DFT results

[r2SCAN+rVV10 with HSE06 band edges] SrSbS2F (P-1), point defect Sb_Sr, Wyckoff position 2i (0.23, 0.48, 0.11): unpaired electrons (charge +1) = 0.00, unpaired electrons (charge 0) = 1, unpaired electrons (charge -1) = 0.00
[r2SCAN with HSE06 band edges] Na4MgTeO6 (C2), point defect Vac_Na, at (0, 0, 0), Wyckoff 2a (remark: further charges may be stable): unpaired electrons (charge 0) = 1, unpaired electrons (charge -1) = 0.00
[r2SCAN+rVV10 with HSE06 band edges] anti-Ruddlesden-Popper Ca4Sb2O (I4/mmm), C on Sb's site: unpaired electrons (charge +1) = 2, unpaired electrons (charge 0) = 1, unpaired electrons (charge -1) = 0.00
[r2SCAN+rVV10 with HSE06 band edges] RhSF (P3m1), point defect F_S: unpaired electrons (charge +1) = 0.00, unpaired electrons (charge 0) = 1, unpaired electrons (charge -1) = 2
[r2SCAN+rVV10 with HSE06 band edges] rubidium tetrabromoaurate (P21/c), point defect O_Br, Wyck. 4e, frac. coords [0.46, 0.7, 0.33]: unpaired electrons (charge +1) = 0.00, unpaired electrons (charge 0) = 1, unpaired electrons (charge -1) = 0.00
[r2SCAN with HSE06 band edges] cadmium germanium nitride (I-42d), point defect Vac_Ge: unpaired electrons (charge +4) = 0.00, unpaired electrons (charge +2) = 0.00, unpaired electrons (charge +1) = 1, unpaired electrons (charge 0) = 0.00
[r2SCAN with HSE06 band edges] Mg3V2O8 (R-3m), Ni on Mg's site: unpaired electrons (charge +2) = 0.00, unpaired electrons (charge +1) = 1, unpaired electrons (charge 0) = 2, unpaired electrons (charge -1) = 1
[r2SCAN with HSE06 band edges] SrMgSi (Pnma), vanadium incorporated on the magnesium sublattice: unpaired electrons (charge +1) = 2, unpaired electrons (charge 0) = 3
[r2SCAN with HSE06 band edges] MgTa2Ir3Sb3 (Cc), point defect Se_Sb, at (0.27, 0.42, 0.75), Wyckoff 4a: unpaired electrons (charge +1) = 0.00, unpaired electrons (charge 0) = 1
[r2SCAN with HSE06 band edges] InAlN2 (Pna21), point defect Vac_Al (remark: further charges may be stable): unpaired electrons (charge +3) = 0.00, unpaired electrons (charge +2) = 1, unpaired electrons (charge +1) = 0.00, unpaired electrons (charge 0) = 3, unpaired electrons (charge -1) = 2, unpaired electrons (charge -2) = 1
[r2SCAN with HSE06 band edges] LiAlSi2O6 (C2/c), Li vacancy (remark: further charges may be stable): unpaired electrons (charge 0) = 1, unpaired electrons (charge -1) = 0.00
[r2SCAN with HSE06 band edges] tetragonal zircon bismuth vanadate (I41/amd), vanadium-on-bismuth antisite: unpaired electrons (charge +2) = 0.00, unpaired electrons (charge +1) = 1, unpaired electrons (charge 0) = 2, unpaired electrons (charge -1) = 3